DFT results

Within HSE06 hybrid DFT, the (100) surface of TmVO4 in I41/amd (7.1 Å film) is found to have an E_vac − E_CBM of 3.85 eV.